| Crystal | Space group | System | Method | Remark | Result |
|---|---|---|---|---|---|
| 3R-CuInO2 | - | -0.5% [1-100] uniaxial strain | DFT (LDA) | - | lowest optical phonon frequency at Γ (imaginary shown as negative) 118.5 1/cm |
| Br3GeH4N | No. 146 | in the H4GeNCl3 lattice | HSE06+BSE | - | median photon energy of the optical transitions 4.513 eV |
| BaLaO6SrTa | No. 8 | +3% [001] uniaxial strain | DFT-r2SCAN | - | CBM effective mass 0.91 m0 |
| Ba3HfNb2O9 | No. 164 | - | vdW-DF-cx | doubtful: it includes the strain energy of another functional's geometry | ΔHf -3.42 eV atom⁻¹ |